First-principles data

B-tantalum pentoxide in C2/c, $\mathrm{Li_{i}}$ | HSE06 (remark: a lower state may be missing; this method missed its lab check) | highest thermodynamically stable charge state 1 e | lowest charge state that is stable 0.00 e
gaseous ZrClBr3⁺, doublet, cation of: tribromochlorozirconium | ωB97X-D3(BJ) | minimum stockholder (Hirshfeld) spin population at an individual Br atom 0.00 | highest Br Hirshfeld spin population 0.50
amorphous Si3N4 with 4.3 NH2 and 4.3 NH per nm², reaction [C5H7O2]* + WF6 → F* + [C5H7O2]WF5 at a full inhibitor layer of acetylacetone (enol) (bound by Hacac + NH2* → C5H7O2* + NH3; 3.4 per nm²), 1.16 nm² cell, gas at 10 Pa | transition-state theory on rev-vdW-DF2//r2SCAN+rVV10 (remark: not checked against measurements; a higher saddle may lie on the way; an unconfirmed saddle; its edge-sharing tetrahedra may be unusually reactive; its electronic state is in doubt; one patch of a glass that a learned potential made; the slab has a lower form; with estimated vibrations) | log₁₀ of the net reaction rate per surface site (s⁻¹) at 250 °C, side reactions ignored -27.4 | log₁₀ of the net reaction rate per surface site (s⁻¹) at 400 °C, side reactions ignored -21.1 | log₁₀ of the net reaction rate per surface site (s⁻¹) at 550 °C, side reactions ignored -17.0
clean TiN(100) surface, reaction BuCHCH2 → C6H11* + H* (by C-H scission, with the H going to the surface's N; BuCHCH2 = 1-hexene), 1.16 nm² of surface per supercell | optB88-vdW//r2SCAN+rVV10 (remark: r2SCAN+rVV10 missed its lab check on barriers; crowded by its periodic images) | E$_{TS}$ − E$_{IS}$, with the adsorbed state as initial state (IS) 1.23 eV
amorphous HfO2 with 6.7 OH per nm², reaction [C6H13S]* + Hf(NMe2)4 → NMe2* + [C6H13S]Hf(NMe2)3 (Hf(NMe2)4 = tetrakis(dimethylamido)hafnium) at a full inhibitor layer of hexanethiol (bound by HexSH + OH* → C6H13S* + H2O; 4.2 per nm²), less one molecule per cell,, 1.19 nm² cell | HSE06-D3(BJ)//r2SCAN+rVV10 (remark: not checked against measurements; from a constrained structure, not a true saddle; one patch of a glass that a learned potential made; the constraint may raise the top) | transition-state level, with the zero of energy at the separated reactants 0.32 eV | E$_{TS}$ − E$_{IS}$, with the adsorbed state as initial state (IS) 1.13 eV
H-covered Si(001)-2×1, strained by −1.5% in its plane, reaction BH3(g) + H* → BH2* + H2(g) (exchange with a surface group; the two bonds swap partners) at a surface Si atom, 2.29 nm² cell | r2SCAN+rVV10 | ZPE(adsorbed state before reaction) − ZPE(separated reactants) 0.13 eV | zero-point vibrational contribution to the energy of reaction, from isolated reactants to isolated products -0.09 eV
reduced-density amorphous InGaZnO$_4$ (ρ = 5.24 g cm⁻³), O atom (bonded to 1 In, 1 Ga and 2 Zn; 2.67 Å from the defect) at interstitial H (charge +1; as a hydroxyl; nearest metals Ga at 2.4 Å, Zn at 2.4 Å, In at 3.1 Å, Ga at 3.3 Å and Ga at 3.3 Å) | r2SCAN (remark: such values missed their lab check; a learned potential made the glass) | ¹⁷O quadrupolar coupling constant C_Q 2.90 MHz | asymmetry η$_Q$ of the quadrupole coupling tensor 0.50
on Ir(211), the step Ir(cyclo-C(CH$_2$)CHCHCHCH)(a) → Ir(a) + cyclo-C(CH$_2$)CHCHCHCH(a) | r2SCAN+rVV10//rev-vdW-DF2 (remark: this method puts whole depositions too far uphill) | energy of reaction with all species adsorbed separately 0.45 eV
alumina, primary knock-on oxygen atom, corundum structure, PKA coordinated by 4 Al, 190-atom supercell, T = 0 K, recoil direction about 3° from [10$\bar{1}$0] and 39° from the direction to a bonded neighbor, impact parameter 0.2 Å with the O atom 2.9 Å ahead, single trajectory at a PKA energy of 56.3 eV | r2SCAN molecular dynamics | instantaneous KE of the primary recoil (t = 312.95 fs) 0.13 eV
cubic diamond (carbon), $\mathrm{Au_{i}}$, at the global minimum of its migration energy profile | r2SCAN (remark: this method missed its lab check) | lowest eigenvalue of the elastic dipole tensor in charge state -1, with the Fermi level at the VBM (positive for lattice expansion) 56.4 eV | intermediate principal value of the elastic dipole tensor (positive = expansive) for charge state -1, Fermi level at the VBM 64.7 eV | highest elastic dipole principal value for the defect with charge -1, Fermi level at the top of the valence band (expansion positive) 100.2 eV
the reaction Ru(EtCp)(dmpd)* → Ru(EtCp)* + dmpd* on Ru(0001), dmpd: 2,4-dimethylpentadienyl | harmonic transition-state theory on r2SCAN+rVV10//rev-vdW-DF2 (remark: the same calculation in rev-vdW-DF2 missed its lab check on barriers; only an estimate, as no saddle converged) | log₁₀(k_−1/s⁻¹), reverse step, per site with θ = 1 for each reacting adsorbate, T = 300 °C -21.5 | log10 of the reaction probability per gas-surface collision at 300 °C 0.0
gas-phase dissociative electron attachment e⁻ + GeMe3Et → GeMe2Et⁻ + CH3 | PBE0-D3(BJ)//ωB97X-D3(BJ) (remark: not checked against measurements) | thermochemical onset at 0 K 2.20 eV